Crystal, Case, Theory, DOS within ~0.4 eV of E_F [states/eV per atom]
CsCl-type TiRu, "Y-for-Ti substitution (Y_Ti), sublattice concentration 1/16", r²SCAN+rVV10+SOC, 0.252